First-principles data

GaInZnO$_{4}$ in R3m, no. 160, Sc-for-Ga substitution, each chemical potential set to the energy per atom of the pure element by r2SCAN with HSE06 band edges (remark: not checked against measurements) → formation energy with Fermi level in mid gap -3.87 eV, most stable charge with Fermi level in mid gap 0.00 e
amorphous SiO$_{2}$ with 4.1 Si-CH$_{3}$ groups/nm², methoxo(methyl)bis(methylcyclopentadienyl)hafnium adsorbed, 1.45 nm² supercell by rev-vdW-DF2//r2SCAN+rVV10 (remark: not checked against measurements; one patch of a glass that a learned potential made; the slab may have a lower form) → molecular adsorption energy (negative if bound) -0.67 eV
F atom adsorbed on Ru(0001) at a Zn precoverage of 13.8 nm⁻², surface cell area 1.02 nm² by r2SCAN+rVV10//rev-vdW-DF2 (remark: the same calculation in rev-vdW-DF2 missed its lab check on clean surfaces; the surface itself rearranges) → adsorption energy (negative if bound) -4.61 eV, change in adsorption energy from the clean surface (positive if weaker) -0.39 eV
monoclinic HfO2 in P21/c, Br on O's site, charge +1, on the O site with 3 Hf at 2.04 to 2.14 Å, atom: Hf with 6 O at 2.03 to 2.23 Å and 1 Br at 2.69 Å, 2.7 Å from the defect by r2SCAN ΔSCF (remark: such values missed their lab check, which had only other elements; the frozen core may make Hf's shifts 10 to 20% too large) → core-level Hf 4f binding-energy shift (relative to the perfect crystal) 0.39 eV, initial-state part of the Hf 4f shift (relative to the perfect crystal) 0.49 eV, final-state (screening) part of the Hf 4f shift (relative to the perfect crystal) -0.10 eV